Relaxed structures from a DFT study of interstitial Fe in Si3N4 (P63/m)

They can include metastable forms and reference structures, such as a clean host or a free molecule. Learned potentials proposed many of the starting structures, and made any amorphous part.

A periodic cell (FeN96Si72, net moment 2 μB), relaxed in DD-r2SCAN (24.8% exact exchange):
169
Lattice="0 -13.1054 0 11.3496 -6.5527 0 -3.7832 6.5527 11.5686" pbc="T T T"
N 8.579 -15.274 0.72
Si 5.365 -14.615 0.72
Si 9.974 -14.257 0.72
N 5.181 -12.899 0.72
N 1.392 -11.103 0.744
N 8.937 -11.144 0.72
Si -0.202 -10.449 0.736
Si 7.359 -10.445 0.72
N -0.004 -8.74 0.723
N 4.798 -8.718 0.723
N 7.57 -8.739 0.723
Si 1.581 -8.068 0.725
Si 9.149 -8.055 0.736
Si 6.195 -7.701 0.725
N 1.399 -6.35 0.723
N 8.918 -6.348 0.744
N 5.15 -4.59 0.723
Si 3.571 -3.889 0.725
N 1.037 -2.207 0.744
N 3.782 -2.18 0.723
Si 2.4 -1.154 0.736
N 10.336 -17.5 2.175
Si 7.772 -15.764 2.168
N 6.197 -15.061 2.165
N 2.375 -13.307 2.175
N 9.944 -13.313 2.165
Si 5.16 -11.956 2.168
Si 2.207 -11.587 2.181
Si 9.764 -11.597 2.168
N 3.79 -10.919 2.176
N 6.556 -10.942 2.165
Si 3.994 -9.211 2.17
N 2.417 -8.509 2.171
N 9.987 -8.51 2.175
N 6.159 -6.757 2.171
Si 1.374 -5.407 2.17
Si 8.93 -5.401 2.181
Si 5.979 -5.04 2.17
N -0.003 -4.376 2.176
N 2.771 -4.393 2.171
N 7.56 -4.363 2.176
Si 0.211 -2.671 2.181
N 8.579 -15.27 3.612
Si 5.364 -14.617 3.61
Si 9.976 -14.257 3.61
N 5.184 -12.901 3.612
N 1.371 -11.143 3.624
N 8.934 -11.146 3.612
Si -0.209 -10.447 3.62
Si 7.358 -10.443 3.61
N 0 -8.739 3.612
N 4.798 -8.718 3.617
N 7.567 -8.736 3.612
Si 1.584 -8.066 3.616
Si 9.151 -8.062 3.62
Si 6.192 -7.701 3.616
N 1.4 -6.35 3.617
N 8.963 -6.347 3.624
N 5.15 -4.591 3.617
Si 3.572 -3.892 3.616
N 1.013 -2.169 3.624
N 3.78 -2.184 3.612
Si 2.406 -1.149 3.62
Si 5.159 -11.956 5.057
Si 2.201 -11.594 5.068
N 3.785 -10.922 5.065
N 6.552 -10.937 5.053
Si 3.993 -9.213 5.061
N 2.415 -8.515 5.061
N -1.398 -6.759 5.053
N 6.165 -6.756 5.061
Si 1.373 -5.405 5.061
Si 8.939 -5.402 5.068
Si -1.586 -5.043 5.057
Si 5.981 -5.04 5.061
N -0.002 -4.37 5.065
N 2.767 -4.388 5.061
N 7.565 -4.366 5.065
Si 0.207 -2.663 5.068
Si 7.774 -2.659 5.057
N -1.369 -1.96 5.065
N 6.194 -1.963 5.053
N 2.38 -0.205 5.065
N -1.014 2.164 5.065
N 8.579 -15.264 6.502
N 5.19 -12.904 6.502
N 1.368 -11.15 6.513
N 8.928 -11.149 6.502
Si -0.207 -10.448 6.51
Si 7.354 -10.435 6.497
N 0.005 -8.742 6.501
N 4.794 -8.713 6.507
N 7.568 -8.73 6.501
Si 1.586 -8.065 6.507
Si 9.15 -8.061 6.51
Si -1.365 -7.705 6.497
Si 6.19 -7.699 6.507
N 1.406 -6.349 6.507
N 8.97 -6.345 6.513
N 5.148 -4.597 6.507
Si 3.571 -3.895 6.507
N 1.009 -2.164 6.513
N 3.775 -2.186 6.502
Si 5.358 -1.519 6.497
Si 2.405 -1.15 6.51
Si 5.165 -11.952 7.942
N 6.528 -10.899 7.934
N -1.353 -6.757 7.934
Si -1.584 -5.05 7.942
Si 7.767 -2.656 7.941
N 6.173 -2.003 7.934
N 3.783 -10.925 7.954
Si 3.994 -9.217 7.953
N 2.415 -8.516 7.954
N 6.166 -6.756 7.954
Si 1.37 -5.404 7.953
Si 5.984 -5.038 7.953
N -0.005 -4.367 7.954
N 2.767 -4.387 7.954
N 7.569 -4.366 7.954
Si 0.206 -2.661 7.957
N -1.372 -1.962 7.957
N 2.384 -0.207 7.957
Si -2.409 1.151 7.957
Si 2.2 1.509 7.957
N -1.014 2.169 7.957
Si 7.346 -10.45 9.384
N -0.005 -8.735 9.4
N 4.797 -8.719 9.4
N 7.566 -8.741 9.4
Si 1.581 -8.065 9.398
Si -1.374 -7.69 9.384
Si 6.192 -7.703 9.398
N 1.399 -6.348 9.4
N -2.426 -4.618 9.396
N 5.152 -4.591 9.4
Si 3.574 -3.891 9.398
N 1.013 -2.167 9.402
N 3.786 -2.182 9.4
Si -2.202 -1.51 9.402
Si 5.375 -1.519 9.384
Si 2.408 -1.152 9.402
N -2.384 0.206 9.402
N 5.211 0.208 9.396
N 1.369 1.961 9.402
Si -0.208 2.662 9.402
N -2.788 4.409 9.396
Fe 7.566 -13.105 10.123
N 3.786 -10.923 10.846
Si 3.99 -9.215 10.844
N 2.413 -8.514 10.844
N 6.166 -6.759 10.844
Si 1.374 -5.401 10.844
Si 5.984 -5.043 10.844
N -0.005 -4.371 10.846
N 2.769 -4.386 10.844
N 7.566 -4.364 10.846
Si 0.208 -2.662 10.848
N -1.37 -1.962 10.846
N 2.383 -0.205 10.846
Si -2.411 1.15 10.848
Si 2.2 1.512 10.848
N -1.015 2.166 10.846
Si 5.155 -11.968 10.862
N 6.569 -10.963 10.85
N -1.43 -6.761 10.85
Si -1.594 -5.034 10.862
Si 7.786 -2.656 10.862
N 6.208 -1.935 10.85

A periodic cell (FeN96Si72, charge +2, net moment 4 μB), relaxed in r2SCAN:
169
Lattice="0 -13.173 0 11.4081 -6.5865 0 -3.8027 6.5865 11.6245" pbc="T T T"
N 8.624 -15.345 0.733
Si 5.392 -14.695 0.734
Si 10.029 -14.329 0.734
N 5.213 -12.97 0.732
N 1.377 -11.203 0.727
N 8.976 -11.204 0.733
Si -0.208 -10.5 0.727
Si 7.393 -10.496 0.735
N 0.002 -8.783 0.732
N 4.823 -8.765 0.719
N 7.604 -8.78 0.733
Si 1.591 -8.106 0.716
Si 9.196 -8.102 0.727
Si 6.223 -7.742 0.717
N 1.405 -6.382 0.719
N 9.011 -6.378 0.727
N 5.178 -4.614 0.72
Si 3.592 -3.913 0.717
N 1.017 -2.18 0.727
N 3.8 -2.198 0.732
Si 2.418 -1.158 0.727
N 10.393 -17.585 2.183
Si 7.816 -15.842 2.183
N 6.225 -15.15 2.188
N 2.39 -13.382 2.183
N 10.007 -13.379 2.188
Si 5.186 -12.022 2.182
Si 2.212 -11.658 2.176
Si 9.811 -11.655 2.183
N 3.804 -10.983 2.183
N 6.582 -10.991 2.188
Si 4.012 -9.271 2.159
N 10.032 -8.552 2.183
N 2.435 -8.549 2.175
N 6.187 -6.79 2.177
Si 1.373 -5.427 2.16
Si 8.988 -5.428 2.176
Si 6.021 -5.064 2.16
N -0.006 -4.391 2.185
N 2.786 -4.421 2.176
N 7.607 -4.387 2.184
Si 0.206 -2.675 2.176
N 8.628 -15.343 3.639
Si 5.391 -14.7 3.636
Si 10.033 -14.327 3.635
N 5.212 -12.975 3.638
N 1.387 -11.187 3.635
N 8.971 -11.202 3.638
Si -0.206 -10.503 3.629
Si 7.389 -10.493 3.635
N 0.012 -8.784 3.649
N 4.822 -8.773 3.621
Si 1.587 -8.099 3.607
Si 9.196 -8.099 3.629
Si 6.218 -7.75 3.609
N 1.406 -6.376 3.627
N 8.993 -6.377 3.635
N 5.182 -4.619 3.626
Si 3.601 -3.915 3.609
N 1.026 -2.195 3.635
Si 2.415 -1.158 3.629
N 7.6 -8.771 3.651
N 3.794 -2.207 3.651
Si 5.19 -12.03 5.086
Si 2.201 -11.665 5.084
N 3.8 -10.99 5.095
N 6.569 -10.977 5.092
Si 4.035 -9.306 5.059
N 2.495 -8.452 5.094
N -1.382 -6.788 5.092
N 6.069 -6.787 5.098
Si 1.318 -5.422 5.062
Si 9.001 -5.434 5.083
Si -1.61 -5.069 5.086
Si 6.043 -5.025 5.064
N 2.841 -4.533 5.096
N -0.017 -4.378 5.094
N 7.618 -4.386 5.095
Si 0.204 -2.657 5.083
Si 7.821 -2.662 5.086
N -1.373 -1.957 5.083
N 6.22 -1.995 5.092
N 2.384 -0.208 5.084
N -1.012 2.168 5.084
Fe 3.802 -6.586 5.813
N 8.616 -15.342 6.542
N 5.22 -12.965 6.542
N 1.384 -11.178 6.534
N 8.977 -11.216 6.542
Si -0.217 -10.511 6.539
Si 7.4 -10.516 6.542
N -0.014 -8.787 6.531
N 7.621 -8.795 6.531
N 4.763 -8.64 6.53
Si 9.213 -8.104 6.54
Si -1.397 -7.739 6.542
N 1.535 -6.386 6.528
N 8.986 -6.385 6.534
N 5.109 -4.722 6.532
N 1.034 -2.196 6.533
N 3.804 -2.184 6.53
Si 5.403 -1.509 6.542
Si 2.414 -1.144 6.539
Si 1.561 -8.148 6.561
Si 6.286 -7.751 6.563
Si 3.569 -3.867 6.567
Si 5.189 -12.015 7.996
N 3.81 -10.966 7.975
N 6.578 -10.978 7.99
Si 4.003 -9.259 8.017
N 2.421 -8.555 8
N -1.389 -6.796 7.991
N 6.198 -6.797 7.998
Si 1.386 -5.423 8.017
Si -1.593 -5.075 7.997
Si 6.017 -5.074 8.018
N 0.004 -4.403 7.975
N 2.782 -4.4 8.004
N 7.592 -4.389 7.976
Si 0.215 -2.68 7.99
Si 7.81 -2.67 7.996
N -1.367 -1.971 7.987
N 6.217 -1.986 7.991
N 2.392 -0.198 7.987
Si -2.429 1.154 7.99
Si 2.213 1.526 7.99
N -1.024 2.17 7.987
Si 7.398 -10.498 9.449
N -0.003 -8.787 9.441
N 4.818 -8.752 9.449
N 7.609 -8.782 9.44
Si -1.384 -7.745 9.449
N 1.417 -6.383 9.449
N -2.428 -4.621 9.442
N 1.022 -2.182 9.438
N 3.8 -2.19 9.442
Si -2.207 -1.518 9.443
Si 5.392 -1.516 9.449
Si 2.417 -1.151 9.443
N -2.403 0.206 9.437
N 5.214 0.209 9.442
N 1.379 1.977 9.438
Si -0.212 2.669 9.443
N -2.789 4.412 9.443
Si 1.582 -8.109 9.465
Si 6.231 -7.747 9.466
N 5.169 -4.624 9.45
Si 3.592 -3.902 9.467
Si 5.186 -12.015 10.899
N 3.804 -10.976 10.893
N 6.587 -10.994 10.898
Si 4.012 -9.261 10.909
N 2.426 -8.559 10.906
N -1.407 -6.795 10.898
N 6.199 -6.792 10.906
Si 1.381 -5.431 10.909
Si -1.592 -5.071 10.899
Si 6.013 -5.068 10.909
N 0 -4.393 10.892
N 2.781 -4.409 10.907
N 7.602 -4.39 10.893
Si 0.211 -2.677 10.891
Si 7.812 -2.673 10.899
N -1.372 -1.969 10.892
N 6.227 -1.97 10.898
N 2.391 -0.203 10.893
Si -2.425 1.155 10.891
Si 2.212 1.522 10.892
N -1.02 2.172 10.893

A periodic cell (FeN96Si72, charge +1, net moment 3 μB), relaxed in r2SCAN:
169
Lattice="0 -13.173 0 11.4081 -6.5865 0 -3.8027 6.5865 11.6245" pbc="T T T"
N 8.624 -15.347 0.732
Si 5.393 -14.694 0.733
Si 10.028 -14.328 0.733
N 5.212 -12.969 0.732
N 1.376 -11.203 0.727
N 8.978 -11.203 0.732
Si -0.209 -10.499 0.727
Si 7.394 -10.497 0.733
N 0.001 -8.783 0.731
N 4.822 -8.764 0.719
N 7.604 -8.781 0.731
Si 1.591 -8.105 0.719
Si 9.196 -8.104 0.727
Si 6.223 -7.742 0.719
N 1.406 -6.381 0.719
N 9.012 -6.38 0.726
N 5.178 -4.614 0.719
Si 3.592 -3.913 0.719
N 1.017 -2.178 0.727
N 3.801 -2.197 0.73
Si 2.419 -1.157 0.727
N 10.392 -17.587 2.181
Si 7.816 -15.844 2.183
N 6.229 -15.145 2.186
N 2.389 -13.38 2.182
N 10.001 -13.379 2.186
Si 5.186 -12.02 2.183
Si 2.211 -11.656 2.177
Si 9.813 -11.655 2.183
N 3.802 -10.982 2.18
N 6.585 -10.996 2.186
Si 4.013 -9.269 2.165
N 2.432 -8.553 2.174
N 10.033 -8.552 2.181
N 6.19 -6.79 2.174
Si 1.373 -5.428 2.165
Si 8.988 -5.43 2.177
Si 6.02 -5.063 2.165
N -0.005 -4.389 2.18
N 2.784 -4.417 2.174
N 7.608 -4.388 2.18
Si 0.207 -2.674 2.177
N 8.625 -15.346 3.638
Si 5.392 -14.695 3.636
Si 10.029 -14.328 3.636
N 5.212 -12.97 3.638
N 1.382 -11.194 3.634
N 8.976 -11.202 3.638
Si -0.208 -10.502 3.631
Si 7.393 -10.496 3.636
N 0.004 -8.785 3.641
N 4.828 -8.776 3.619
N 7.605 -8.777 3.641
Si 1.585 -8.101 3.613
Si 9.198 -8.102 3.631
Si 6.222 -7.749 3.613
N 1.392 -6.38 3.619
N 9.002 -6.379 3.634
N 5.186 -4.603 3.619
Si 3.598 -3.91 3.613
N 1.022 -2.187 3.634
N 3.797 -2.199 3.641
Si 2.417 -1.156 3.631
Si 5.187 -12.022 5.087
Si 2.208 -11.659 5.084
N 3.802 -10.98 5.09
N 6.577 -10.985 5.091
Si 4.026 -9.279 5.068
N 2.465 -8.489 5.085
N -1.395 -6.791 5.091
N 6.118 -6.793 5.085
Si 1.358 -5.435 5.068
Si 8.992 -5.431 5.084
Si -1.597 -5.068 5.087
Si 6.022 -5.046 5.068
N 2.822 -4.478 5.085
N -0.003 -4.39 5.09
N 7.607 -4.39 5.09
Si 0.206 -2.669 5.084
Si 7.817 -2.67 5.087
N -1.375 -1.966 5.085
N 6.224 -1.984 5.091
N 2.389 -0.207 5.085
N -1.017 2.173 5.085
Fe 3.802 -6.587 5.813
N 8.62 -15.346 6.541
N 5.215 -12.966 6.54
N 1.38 -11.189 6.535
N 8.979 -11.207 6.541
Si -0.213 -10.504 6.538
Si 7.398 -10.504 6.541
N -0.003 -8.783 6.535
N 7.607 -8.784 6.535
N 4.782 -8.696 6.541
Si 9.201 -8.105 6.538
Si -1.388 -7.742 6.541
N 1.486 -6.38 6.541
N 8.999 -6.382 6.535
N 5.139 -4.684 6.541
N 1.026 -2.188 6.535
N 3.802 -2.193 6.535
Si 5.396 -1.514 6.541
Si 2.417 -1.151 6.538
Si 1.582 -8.127 6.557
Si 6.246 -7.739 6.557
Si 3.578 -3.894 6.557
Si 5.187 -12.017 7.994
N 3.807 -10.975 7.985
N 6.582 -10.986 7.991
Si 4.006 -9.263 8.012
N 2.418 -8.57 8.006
N -1.398 -6.794 7.991
N 6.211 -6.793 8.007
Si 1.382 -5.424 8.012
Si -1.594 -5.071 7.994
Si 6.019 -5.072 8.012
N -0.001 -4.397 7.985
N 2.776 -4.397 8.006
N 7.6 -4.388 7.985
Si 0.211 -2.677 7.99
Si 7.812 -2.671 7.994
N -1.373 -1.971 7.988
N 6.222 -1.98 7.991
N 2.392 -0.203 7.988
Si -2.425 1.155 7.99
Si 2.212 1.522 7.99
N -1.021 2.173 7.988
Si 7.396 -10.499 9.448
N -0.004 -8.785 9.446
N 7.609 -8.784 9.446
Si -1.384 -7.743 9.448
N -2.429 -4.621 9.444
N 1.019 -2.178 9.44
N 3.802 -2.191 9.446
Si -2.209 -1.519 9.442
Si 5.393 -1.517 9.448
Si 2.418 -1.153 9.442
N -2.397 0.206 9.439
N 5.215 0.207 9.444
N 1.375 1.972 9.44
Si -0.212 2.671 9.442
N -2.788 4.413 9.444
N 4.82 -8.756 9.452
Si 1.584 -8.11 9.461
Si 6.23 -7.745 9.461
N 1.414 -6.383 9.451
N 5.172 -4.62 9.451
Si 3.591 -3.904 9.461
Si 5.185 -12.017 10.899
N 3.803 -10.977 10.895
N 6.587 -10.996 10.899
Si 4.012 -9.261 10.907
N 2.426 -8.559 10.906
N -1.408 -6.794 10.899
N 6.198 -6.792 10.906
Si 1.381 -5.431 10.907
Si -1.592 -5.069 10.899
Si 6.013 -5.068 10.907
N 0 -4.392 10.895
N 2.782 -4.409 10.906
N 7.603 -4.391 10.895
Si 0.21 -2.676 10.892
Si 7.813 -2.674 10.899
N -1.374 -1.97 10.893
N 6.228 -1.971 10.899
N 2.392 -0.204 10.893
Si -2.424 1.155 10.892
Si 2.211 1.52 10.892
N -1.02 2.174 10.893

A periodic cell (FeN96Si72, net moment 2 μB), relaxed in r2SCAN:
169
Lattice="0 -13.173 0 11.4081 -6.5865 0 -3.8027 6.5865 11.6245" pbc="T T T"
N 8.624 -15.353 0.721
Si 5.393 -14.69 0.722
Si 10.024 -14.33 0.722
N 5.207 -12.966 0.721
N 8.983 -11.2 0.721
Si -0.203 -10.502 0.745
Si 7.396 -10.499 0.722
N -0.004 -8.783 0.728
N 4.822 -8.763 0.726
N 7.608 -8.785 0.728
Si 1.589 -8.108 0.728
Si 9.195 -8.097 0.745
Si 6.226 -7.742 0.728
N 1.407 -6.382 0.726
N 5.177 -4.615 0.726
Si 3.59 -3.91 0.728
N 3.803 -2.192 0.728
Si 2.414 -1.161 0.745
N 1.396 -11.161 0.752
N 8.967 -6.383 0.752
N 1.043 -2.216 0.752
N 10.388 -17.591 2.19
Si 7.813 -15.845 2.176
N 6.23 -15.138 2.173
N 2.387 -13.375 2.19
N 9.994 -13.381 2.173
Si 5.187 -12.017 2.176
Si 9.815 -11.657 2.176
Si 2.218 -11.647 2.194
N 3.81 -10.975 2.186
N 6.59 -11 2.173
Si 4.014 -9.258 2.181
N 2.43 -8.552 2.181
N 10.039 -8.554 2.19
N 6.19 -6.792 2.181
Si 1.382 -5.435 2.181
Si 8.976 -5.428 2.194
Si 6.009 -5.067 2.181
N -0.002 -4.399 2.186
N 2.786 -4.416 2.181
N 7.599 -4.386 2.186
Si 0.212 -2.685 2.194
N 8.623 -15.348 3.627
Si 5.391 -14.692 3.625
Si 10.027 -14.33 3.625
N 5.211 -12.968 3.627
N 1.378 -11.2 3.645
N 8.979 -11.203 3.627
Si -0.209 -10.501 3.641
Si 7.396 -10.497 3.625
N 0 -8.784 3.63
N 4.823 -8.762 3.634
N 7.606 -8.781 3.63
Si 1.592 -8.107 3.634
Si 9.198 -8.103 3.641
Si 6.224 -7.74 3.634
N 1.408 -6.383 3.634
N 9.01 -6.38 3.644
N 5.176 -4.615 3.634
Si 3.59 -3.913 3.634
N 1.019 -2.18 3.645
N 3.8 -2.195 3.63
Si 2.418 -1.155 3.641
Si 5.186 -12.018 5.079
Si 2.213 -11.654 5.094
N 3.804 -10.978 5.089
N 6.585 -10.993 5.075
Si 4.014 -9.261 5.086
N 2.428 -8.558 5.085
N -1.406 -6.794 5.075
N 6.196 -6.79 5.085
Si 1.38 -5.433 5.086
Si 8.985 -5.43 5.094
Si -1.594 -5.07 5.079
Si 6.012 -5.066 5.086
N -0.002 -4.393 5.089
N 2.781 -4.411 5.085
N 7.604 -4.389 5.089
Si 0.208 -2.676 5.094
Si 7.813 -2.672 5.079
N -1.375 -1.97 5.092
N 6.226 -1.973 5.075
N 2.393 -0.206 5.092
N -1.019 2.175 5.092
N 8.624 -15.342 6.529
N 5.217 -12.971 6.529
N 1.374 -11.208 6.546
N 8.973 -11.206 6.529
Si -0.209 -10.501 6.543
Si 7.392 -10.488 6.525
N 0.005 -8.788 6.533
N 4.818 -8.757 6.538
N 7.606 -8.774 6.533
Si 1.594 -8.106 6.538
Si 9.197 -8.103 6.543
Si -1.372 -7.745 6.525
Si 6.222 -7.738 6.538
N 1.414 -6.381 6.538
N 9.018 -6.379 6.546
N 5.174 -4.622 6.538
Si 3.59 -3.915 6.538
N 1.014 -2.173 6.546
N 3.794 -2.198 6.533
Si 5.386 -1.526 6.525
Si 2.417 -1.156 6.543
Si 5.19 -12.012 7.974
N 3.801 -10.981 7.992
N 6.561 -10.958 7.967
Si 4.014 -9.264 7.991
N 2.427 -8.559 7.993
N -1.363 -6.791 7.967
N 6.197 -6.791 7.993
Si 1.378 -5.431 7.991
Si -1.591 -5.076 7.974
Si 6.014 -5.065 7.991
N -0.004 -4.389 7.992
N 2.782 -4.41 7.993
N 7.608 -4.39 7.992
Si 0.208 -2.674 7.997
Si 7.807 -2.672 7.974
N -1.379 -1.973 7.998
N 6.208 -2.012 7.967
N 2.397 -0.208 7.998
Si -2.42 1.156 7.997
Si 2.211 1.517 7.997
N -1.02 2.18 7.998
Si 7.383 -10.514 9.428
N -0.01 -8.776 9.446
N 4.822 -8.766 9.445
N 7.604 -8.793 9.446
Si 1.586 -8.106 9.443
Si -1.39 -7.724 9.428
Si 6.225 -7.746 9.443
N 1.404 -6.38 9.445
N -2.444 -4.657 9.435
N 5.179 -4.613 9.445
Si 3.594 -3.909 9.443
N 1.02 -2.179 9.449
N 3.812 -2.191 9.447
Si -2.216 -1.52 9.449
Si 5.412 -1.522 9.428
Si 2.423 -1.159 9.449
N -2.398 0.206 9.449
N 5.254 0.212 9.435
N 1.376 1.973 9.449
Si -0.209 2.678 9.449
N -2.812 4.444 9.435
Fe 7.606 -13.173 10.172
Si 5.191 -12.035 10.916
N 3.811 -10.984 10.897
N 6.613 -11.031 10.909
Si 4.01 -9.265 10.895
N 2.425 -8.56 10.894
N -1.453 -6.799 10.909
N 6.199 -6.792 10.894
Si 1.378 -5.428 10.895
Si -1.611 -5.065 10.916
Si 6.017 -5.067 10.895
N -0.011 -4.396 10.897
N 2.782 -4.408 10.894
N 7.606 -4.38 10.898
Si 0.207 -2.678 10.901
Si 7.826 -2.659 10.916
N -1.378 -1.973 10.899
N 6.245 -1.93 10.908
N 2.397 -0.206 10.899
Si -2.424 1.159 10.901
Si 2.215 1.519 10.901
N -1.021 2.179 10.899
